Calculated properties

With HSE06, we obtain for a Mn–Sc defect pair (MnGa–ScGa) in gallium mononitride (charge +2, spin 1, about Cs symmetry, nucleus: Sc with 4 N at 2.04 to 2.14 Å, part of the defect, 3.18 Å from the atom with the most spin) (remark: not checked against measurements) an e²qQ/h of ⁴⁵Sc of -10.7 MHz and an EFG asymmetry (Vxx − Vyy)/Vzz of 0.55.
With HSE06, we obtain for Sc on Al's site next to a vacancy of N in wurtzite AlN [P63mc] (charge 0, spin 1/2, about Cs symmetry, nucleus: Sc with 4 N at 2.08 to 2.88 Å, part of the defect and with the most spin) (remark: not checked against measurements) an e²qQ/h of ⁴⁵Sc of 26.8 MHz and an EFG asymmetry (Vxx − Vyy)/Vzz of 0.14.
With HSE06, we obtain for Ga on Si's site next to Sc on Si's site in 4H-SiC [P63mc] (4H polytype, charge -1, spin 1/2, on the hexagonal site of Si and the quasi-cubic site of Si, about Cs symmetry, nucleus: Sc with 4 C at 2.10 to 2.17 Å, part of the defect, 2.12 Å from the atom with the most spin) (remark: not checked against measurements) an e²qQ/h of ⁴⁵Sc of 11.3 MHz and an EFG asymmetry (Vxx − Vyy)/Vzz of 0.80.